Calculated properties

Q: What does HSE06 give for an iridium substitutional on silicon (Ir_Si) in α-quartz SiO₂ (charge 0, spin 3/2, about C1 symmetry, nucleus: O with 1 Si at 1.62 Å and 1 Ir at 1.86 Å, 1.86 Å from the atom with the most spin, mean of 2 alike)?
A: The isotropic ¹⁷O hyperfine coupling a is -7.21 MHz, the axial ¹⁷O hyperfine coupling b (A∥ = a + 2b) is -7.45 MHz, the quadrupole coupling eQVzz/h of ¹⁷O is -4.77 MHz, the field-gradient asymmetry η is 0.61, the net spin on the atom (in its Voronoi cell) is 0.235 electrons and the net s spin on the atom (in its PAW sphere) is 0.004 electrons.

Q: What does DD-PBE0 on HSE06 geometries give for a manganese substitutional on hafnium (Mn_Hf) in monoclinic HfO₂ (charge -1, spin 2, about C1 symmetry, nucleus: O with 2 Hf at 1.99 to 2.06 Å and 1 Mn at 2.15 Å, 2.15 Å from the atom with the most spin)?
A: The isotropic ¹⁷O hyperfine coupling a is -13.6 MHz, the axial ¹⁷O hyperfine coupling b (A∥ = a + 2b) is -2.00 MHz, the quadrupole coupling eQVzz/h of ¹⁷O is -1.10 MHz and the net spin on the atom (in its Voronoi cell) is 0.065 electrons.